Computed values

HSE06 hybrid DFT gives ZrPd3Ge2 in Pmc21 an average DOS within approximately ±0.4 eV of the Fermi level of 0.408 states/eV per atom. HSE06 hybrid DFT gives substitutional phosphorus on the tellurium site in FeHf6Te2 in P31m (sublattice concentration 1/6) an average DOS within approximately ±0.4 eV of the Fermi level of 0.385 states/eV per atom.